Simulation summary

Within r²SCAN+rVV10, the etch step H(g) → H (on its neighbour Ge), with the surface's Si-Ge parted (the first reaction of H• near the Si-Ge back bond of (*Ge)2(*GeH)SiH; Ge in place of three of the site's Si neighbours) on mono-H-terminated Si(100)-(2×1) (one H bonded to each dimer atom) (1.18 nm² cell) is found to have a zero-point energy correction to the reaction energy, from separated reactants to product of 0.18 eV.
The reaction SbH3(g) → SbH2* + H* (dissociative adsorption; SbH2 goes to the Ge atom and H to the Si atom) at neighbouring atoms of two dimers in one row (bare Si and bare Ge) on clean Si(001)-2x1 (2.36 nm² cell) was studied in r²SCAN+rVV10, where its zero-point energy correction to the reaction energy from the separated reactants to the product equals 0.08 eV.
Within r²SCAN+rVV10, the reaction H(g) + F* → HF(g) (abstraction by a radical) at a surface Si atom at a step's edge on otherwise H-covered 4H-SiC(000-1) with bilayer steps (a neighbouring Si bears H, 2.62 nm² cell) is found to have a ZPE correction to the reaction energy, separated reactants → separated products of 0.17 eV.
Within r²SCAN+rVV10, the reaction Si3H8(g) → Si2H5* + SiH3* (dissociative adsorption) at the two atoms of one dimer (bare Ge and bare Ge) on otherwise H-saturated Ge(001)(2×1) (2.56 nm² cell) (remark: one fragment hasn't reached its own site; other bonds change too) is found to have a zero-point energy correction to the reaction energy from the separated reactants to the product of 0.04 eV.